Computed values

We ran r2SCAN on HSE06 geometries on the Mg_B–V_B pair in zinc-blende boron nitride (charge -1, spin 1/2, about C1 symmetry, nucleus: B with 4 N at 1.50 to 1.58 Å, 1.53 Å from the atom with the most spin) (remark: the ground state is unsure; in a test radical the isotropic part was over 25% off the all-electron value) and found that its isotropic ¹¹B hyperfine coupling constant is -17.9 MHz and its A_dip(¹¹B) (A∥ = A_iso + 2A_dip) is 2.14 MHz.
When the B_C–H_i pair in 3C-silicon carbide (space group #216) (3C polytype, charge +1, spin 1/2, about C2v symmetry, nucleus: B with 1 H at 1.18 Å and 4 Si at 2.01 to 2.03 Å, part of the defect and with the most spin) is calculated with DD-PBE0 on HSE06 geometries (remark: probably depends on the cell's size), the isotropic ¹¹B hyperfine coupling constant is 5.08 MHz, the A_dip(¹¹B) (A∥ = A_iso + 2A_dip) is 16.3 MHz, the nuclear quadrupole coupling constant of ¹¹B is -0.87 MHz and the net unpaired spin inside the atomic Voronoi polyhedron is 0.207 electrons.
We ran DD-PBE0 on HSE06 geometries on the B_Al–Si_Al pair in w-aluminum nitride (charge 0, spin 1/2, about C1 symmetry, nucleus: B with 3 N at 1.59 Å and 1 Al at 2.46 Å, part of the defect and with the most spin) and found that its isotropic ¹¹B hyperfine coupling constant is 98.5 MHz, its A_dip(¹¹B) (A∥ = A_iso + 2A_dip) is 32.9 MHz, its nuclear quadrupole coupling constant of ¹¹B is 0.16 MHz and its net unpaired spin inside the atomic Voronoi polyhedron is 0.475 electrons.
When Al on Ga's site next to B on Ga's site in wurtzite GaN (space group P63mc) (charge +1, spin 1/2, about Cs symmetry, nucleus: B with 3 N at 1.53 Å, part of the defect, 2.77 Å from the atom with the most spin) is calculated with PBEsol on HSE06 geometries, the isotropic ¹¹B hyperfine coupling constant is 1.02 MHz, the A_dip(¹¹B) (A∥ = A_iso + 2A_dip) is 0.40 MHz, the nuclear quadrupole coupling constant of ¹¹B is 3.37 MHz and the net unpaired spin inside the atomic Voronoi polyhedron is 0.000 electrons.